Calculated properties

Q: What does r²SCAN give for the potassium technetium sulfide KTcS4 (I41/a, no. 88)?
A: The calculated smallest direct gap is 0.820 eV.